Ru(CH2C(CH)CH2)(C6H6)(ads) → Ru(C6H6)(ads) + CH2C(CH)CH2(ads) on Ru(0001); rev-vdW-DF2; TS Ru···C distance (bond cleavage): 2.75 Å; magnitude of the TS imaginary frequency with the slab atoms held fixed: 74 1/cm; net Bader charge of the adsorbate at the transition state: -0.38 e; ZPE correction to the forward barrier: -0.03 eV